We ran HSE on a Si dangling bond (backed by three Si) with P in place of the Si near the interface of Si2N2O on Si(001) (1.0 Å into the Si from interface 2) (remark: one site in one model; shallow levels aren't counted) and found that its q for all E_F within the Si band gap is 0.00 e.
When the Si dangling bond backed by Si_2O, with added OH, in the interface region of HfSiO4 on a Si(001) substrate (0.7 Å inside the Si from interface 1, where its top (001) surface meets HfSiO4) is calculated with HISS (remark: one site in one model; shallow levels aren't counted; a lower structure may be missing), the q for all E_F within the Si band gap is 0.00 e.
When a dangling bond on an N atom bonded to two Si, near the Si3N4–Si(001) interface (d_int = 3.3 Å (in a-Si3N4, from interface #2)) is calculated with HSE (remark: one site in one model; shallow levels aren't counted), the q for all E_F within the Si band gap is -1 e.
We ran TASK on an O vacancy near the interface of SiO2 on Si(001) (0.5 Å into the amorphous SiO2 from interface 1) (remark: one site in one model; shallow levels aren't counted) and found that its q for all E_F within the Si band gap is 0.00 e.